Compound; Case; Functional; Remark; Mean bond length of F bound to 1 cation (at the face with the lower vacuum level) [Å]; Mean Bader charge of F bound to 1 cation (at the face with the lower vacuum level) [e]; ⟨M–F⟩ bond length of 2-coordinated F at the lower-vacuum-level termination [angstrom]; Average Bader charge of 2-fold cation-coordinated fluorine at the lower-vacuum-level surface [e]; ⟨M–O⟩ bond length of 3-coordinated O at the lower-vacuum-level termination [angstrom]; Average Bader charge of 3-fold cation-coordinated oxygen at the lower-vacuum-level surface [e]
T-phase (P42/nmc) Hf₀.₅Zr₀.₅O₂ (101) film with 5 layers of metal ions and vacuum on both sides; planes indexed in a 3.6 × 3.6 × 5.2 Å lattice, alternating hafnium and zirconium planes, 2 F replacing oxygen at each of 1 site(s) per 45 Å² per face; r²SCAN+rVV10; not checked against measurements; 1.90; -0.69; 2.22; -0.78; 2.16; -1.32